| Compound | Symmetry | Functional | Result |
|---|---|---|---|
| MgHgCd2Se4 | #121 | r2SCAN+rVV10 | density ρ 5.70 g cm⁻³; energy relative to competing phases 18 meV atom⁻¹; cohesion energy 2.78 eV atom⁻¹ |
| SiNF | #31 | diffusion Monte Carlo on cohesion (with LDA's fixed nodes) | atomisation energy per atom calculated with diffusion QMC 5.65 eV atom⁻¹ |
| LiCdFeF6 | #163 | r2SCANh | calculated minimum direct band gap 4.47 eV; density ρ 4.46 g cm⁻³; energy relative to competing phases -3 meV atom⁻¹ |
| NaZn2InTe4 | #121 | HSE | calculated bandgap energy 1.92 eV |